Simulation summary

Task: estimate the DFT (PBE) result for a sheet of Si3C5 (+1.6% biaxial strain in its plane) (remark: doubtful).
Answer: ionization energy 4.91 eV

Q: What does PET-MAD-S 1.6 (machine-learned potential) give for Cu2TlSe2 (I4/mmm) (+2.4% biaxial strain in the (100) plane)?
A: The volume is 21.8 Å³/atom.

Q: What does PET-OMAD-S (machine-learned potential) give for Ru3TaTi2 (P4/mmm)?
A: The shear modulus (Hill average) is 89.51 GPa, the Young's modulus (Hill average) is 236.3 GPa, the elastic constant C11 is 338.8 GPa, the elastic constant C12 is 131.9 GPa, the elastic constant C13 is 173.3 GPa and the elastic constant C33 is 342.3 GPa.

Task: estimate the PET-MAD-S 1.6 (machine-learned potential) result for TiHfSrBaO6 (Pmm2) (under biaxial strain of -4.5% in the (001) plane, other dimensions fixed).
Answer: energy relative to the unstrained cell 78.57 meV/atom and mean in-plane stress, positive in tension -23.47 GPa

Task: estimate the DFT (PBE) result for CoGe2NiSi4 (Pm).
Answer: energy of formation -0.06 eV/atom

Q: What does PBE+D3 give for SnCs2I6 double perovskite (+0.5% (110) biaxial strain) (remark: without LO-TO splitting)?
A: The top optical phonon is 144 cm-1.

Q: What does SCAN give for AlScYN3 (C2/m) (remark: doubtful: it includes the strain energy of another functional's geometry)?
A: The energy of formation is -1.73 eV/atom.

Task: estimate the DFT (PBEsol) result for WMoP2As2 (Cm) (-1% uniaxial strain along [001]).
Answer: volume 15.5 Å³/atom

Task: estimate the LAK result for PbRu4Si3 (R3) (remark: doubtful: the gap is so narrow that the bands may be crossed or inverted).
Answer: calculated smallest direct gap 0.193 eV

Q: What does GFN1-xTB (tight binding) give for Sn7C (P-43m) (-3% (001) biaxial strain)?
A: The energy relative to the unstrained cell is -2.339 meV/atom and the mean in-plane stress, positive in tension is 0.347 GPa.

Q: What does DFT (PBEsol) give for Al2GaBAs4 (P3m1)?
A: The volume is 20.5 Å³/atom.

Task: estimate the DFT (PBEsol) result for an isolated sheet of Sn2Hf2TeS3Se4.
Answer: ionization energy 5.90 eV

Q: What does DFT (PBEsol) give for MoNb (Pm-3m) (remark: without LO-TO splitting)?
A: The top optical phonon is 258 cm-1.

Task: estimate the HSE06@PBE result for GaAs (with the lattice vectors of AlAs).
Answer: calculated band gap 1.19 eV
When unstrained GaAs (sphalerite, F-43m) is measured, the band gap is 1.43 eV (at Γ).

Q: What does WC give for Al4CoRhNb2 (R-3m) (under an applied pressure of 12 GPa)?
A: The largest spin moment on one atom is 1.208 μB.

Q: What does DFT (PBEsol) give for PbTiBa2O6 (Amm2)?
A: The hole mass (harmonic mean over directions) is 1.221 m_e.